First-principles data

r2SCAN+rVV10 gives the band of the Ge-Si stretch of SiH3 bonded to Ge (mixed with the motion of the slab's own bonds; one mode per cell) at the reacting site after the step SiH3Cl(g) → SiH3* + Cl* (at the two atoms of one dimer (bare Ge and bare Ge)) on otherwise H-covered Si(001)-2×1 (2.4 nm² cell) (remark: the product may have lower forms) a ⟨d⟩ of the stretching bonds of 2.379 Å and a Cartesian force constant of the bonded pair projected onto the bond axis of 8.4 eV/Å².
GGA-PBEsol predicts that the band of the O-H stretch of hydrogen-bonded OH bonded to Si (the lower in wavenumber of 2 such; 7 modes per cell) on α-quartz SiO2(0001) with 9.7 geminal silanols per nm² (1.4 nm² cell) has a ⟨d⟩ of the stretching bonds of 1.000 Å.
rev-vdW-DF2 predicts that the band of the antisymmetric N-H stretch of weakly hydrogen-bonded NH2 bonded to Si (5 modes per cell) at the reacting site before the step N-H* + Hf(NMe2)4 → N-Hf(NMe2)3* + HNMe2 on β-Si3N4(0001) with NH2 and NH coverages of 6.0 and 6.0 nm⁻² (1.5 nm² cell) has a ⟨d⟩ of the stretching bonds of 1.021 Å.
rev-vdW-DF2 gives the band of the C-H stretch of CH3 bonded to N (the highest in wavenumber of 3 such; one mode per cell) at the reacting site after the step SiMe3(NMe2) → SiMe3* + NMe2* on bare α-Al2O3(0001) (1.4 nm² cell) (remark: the product may have lower forms) a ⟨d⟩ of the stretching bonds of 1.104 Å.